Calculated properties

- Ag3Mn3VSe8 [R-3m], neutral vanadium self-interstitial, 30-atom supercell, elemental reference states: PET-OMat-S (machine-learned potential) defect formation energy 0.16 eV
- TiAuAl [P-6m2], (11-20) slab, film thickness 8.7 Å: r²SCAN+SOC DOS within ~0.2 eV of EF 1.036 states/eV per atom
- Nb3Au2 [I4/mmm], Lu_Nb center (next to 5 Au and 9 Nb), substitution level 1/15: WC DOS within ~0.4 eV of EF 0.704 states/eV per atom
- ZrIn7S8 [Cm], two widely spaced dopants: HSE06 (remark: doubtful: it includes the strain energy of another functional's geometry) pair interaction energy (negative = attractive) -1.725 eV
- MgGa [P-6m2], In_Ga center, substitution level 1/18: r2SCAN (remark: doubtful) DOS within ~0.4 eV of EF 0.319 states/eV per atom
- BaAgSbSe3 [P2_1/m], (010) slab, film thickness 8.5 Å: PBEsol calculated electronic band gap 1.11 eV
- MnCo5Al4 [P4/mmm], neutral C_i center, supercell of 40 atoms: r²SCAN+rVV10 (remark: doubtful) DOS within ~0.4 eV of EF 0.325 states/eV per atom, spin polarization ratio near the Fermi energy 32.40 %, net spin magnetization integrated over the cell 20.13 μ_B, highest spin magnetic moment among all atomic sites 3.458 μ_B
- Hg5Zn2Te7 [F222], Al substituting for Hg (site 1 of 3), 1 in 10: HSE06 (remark: doubtful: it includes the strain energy of another functional's geometry) substitution energy 0.19 eV
- NbCo4Pt [F-43m], neutral V_Pt center, supercell of 24 atoms: r2SCAN DOS within ~0.4 eV of EF 0.890 states/eV per atom, spin polarization ratio near the Fermi energy -54.22 %, net spin magnetization integrated over the cell 24.23 μ_B, highest spin magnetic moment among all atomic sites 1.819 μ_B
- stannite Cu2ZnSiTe4, Zr_Zn center, substitution level 1/5: r²SCAN+D3(BJ) substitution energy 0.60 eV
- Ta4Ir5Zn [P4/mmm], (110) slab, film thickness 8.1 Å: r²SCAN+rVV10 DOS within ~0.2 eV of EF 0.710 states/eV per atom
- ordered Sn0.25Si0.75AsS [P1]: HSE06+D3 (remark: doubtful: the cell and its end members may not have kept one structure) enthalpy of mixing ΔH_mix from the P-1 end members SiAsS and SnAsS 9.519 meV/atom